DFT results

WSn3S7Se, freestanding sheet by r2SCAN+SOC → average DOS within approximately ±0.2 eV of the Fermi level 0.332 states/eV per atom, mean 2D Young's modulus 67.07 N/m
Co2PdGe in Fm-3m, No. 225 by GGA-PBEsol → average DOS within approximately ±0.2 eV of the Fermi level 1.133 states/eV per atom, ⟨v_F⟩ 2.684 10⁵ m/s, spin polarisation near the Fermi level -57.95 %, maximum atom-resolved spin moment 1.193 Bohr magnetons
SrAg2Ge2 in I4/mmm, No. 139 by PBEsol+D3(BJ) → average DOS within approximately ±0.2 eV of the Fermi level 0.305 states/eV per atom
TiTaGe2 in Pmm2, No. 25 by GGA-PBE → average DOS within approximately ±0.2 eV of the Fermi level 0.470 states/eV per atom, ⟨v_F⟩ 5.828 10⁵ m/s